{"formula": "Nb2TiSnS8", "sg": "P-1", "case": "+3% uniaxial strain along [001], other dimensions held", "xc": "r²SCAN+D3(BJ)", "mean distance to the nearest neighbour [Å]": 2.471, "shortest distance from S to its first shell of neighbours [Å]": 2.449, "longest distance from S to its first shell of neighbours [Å]": 2.597}
{"formula": "Ba2HfS2Se2", "sg": "I4/mmm, #139", "case": "biaxially strained by +1.2% in the (001) plane", "xc": "SG4", "remark": "without LO-TO splitting", "highest zone-center phonon [cm-1]": 336}
{"formula": "Pb2CdS2Se", "sg": "P-3m1, #164", "xc": "r2SCAN meta-GGA", "hole mass (harmonic mean over directions) [m_e]": 0.479}
{"formula": "HfZr2Pt3Ni3Zn3", "sg": "Imm2", "xc": "DFT (PBEsol)", "formation energy [eV/atom]": -0.63}
{"formula": "Cs2HfF6", "sg": "P-3m1", "xc": "revPBE0+SOC", "calculated smallest direct gap [eV]": 10.02}
{"formula": "Hf3TaC4", "sg": "Pmmm, #47", "xc": "DFT (PBEsol)", "formation energy [eV/atom]": -0.97}
{"formula": "Ti2RuZn", "sg": "P4/mmm", "case": "-2% uniaxial strain along [001]", "xc": "DFT (PBEsol)", "density of states within about 0.2 eV of the Fermi level [states/eV per atom]": 0.437, "mean Fermi velocity [10⁵ m/s]": 3.401, "energy relative to the unstrained cell [meV/atom]": 2.216, "uniaxial stress, positive in tension [GPa]": -2.545}
{"formula": "CuGa2AsS2", "sg": "I-4m2, #119", "xc": "r2SCAN meta-GGA", "electron effective mass [m_e]": 0.10}
{"formula": "SrCa2N2", "sg": "P-3m1, #164", "xc": "r2SCAN meta-GGA", "formation energy [eV/atom]": -0.83}
{"formula": "β-molybdenum disilicide", "sg": "P6222, #180", "case": "biaxially strained by -1.2% in the (10-10) plane", "xc": "DFT (PBEsol)", "lowest optical phonon at the zone centre (negative if imaginary) [cm⁻¹]": 194.9}
{"formula": "SrTaO3", "sg": "Imma, #74", "xc": "MACE-MPA-0 (machine-learned potential)", "shear modulus (Hill average) [GPa]": 46.44, "Young's modulus (Hill average) [GPa]": 128.2, "Poisson's ratio (Hill average)": 0.380, "longitudinal speed of sound in a polycrystal [km/s]": 5.513, "transverse speed of sound in a polycrystal [km/s]": 2.427, "elastic Debye temperature [K]": 344.0}
{"formula": "Ta5MoCN5", "sg": "P3m1, #156", "xc": "DFT (PBEsol)", "formation energy [eV/atom]": -1.03}
{"formula": "LaCu2Si", "sg": "R-3m, #166", "xc": "DFT (PBEsol)", "bulk modulus [GPa]": 97}
{"formula": "kesterite copper cadmium germanium sulfide", "xc": "PET-OMat-S (machine-learned potential)", "formation energy [eV/atom]": -0.40}
{"formula": "Al3P2Sb", "sg": "P3m1, #156", "case": "-1.6% uniaxial deformation along [11-20]", "xc": "r2SCAN meta-GGA", "lowest optical phonon at the zone centre (negative if imaginary) [cm⁻¹]": 65.30, "mean lattice thermal conductivity at 300 K [W/(m K)]": 34.31, "lattice thermal conductivity across the c axis at 300 K [W/(m K)]": 42.03, "lattice thermal conductivity along the c axis at 300 K [W/(m K)]": 18.88, "mean lattice thermal conductivity at 300 K with a single isotope of each element [W/(m K)]": 34.81}
{"formula": "LaCuZn2", "sg": "R3m, #160", "case": "at the lattice parameters of LaPtZn2", "xc": "DFT (PBEsol)", "resistivity from phonons at 300 K (in the basal plane) [μΩ cm]": 39.50, "resistivity from phonons at 300 K (along c) [μΩ cm]": 157.4, "electron-phonon coupling constant λ": 0.893, "electrons' mean free path at 300 K [nm]": 3.879}